Computed values

Compound	Space group	System	Method	Remark	Substitution energy [eV]
KNbO₃	Amm2	Mo replacing Nb (MoNb), 1 of 6 replaced	r²SCAN+D3(BJ)-ATM	doubtful: the cell isn't fully relaxed	3.17
Hf₃FePt₁₂	P4/mmm	Ta replacing Hf (TaHf) (site 1 of 2), 1 of 6 replaced	r²SCAN	-	1.77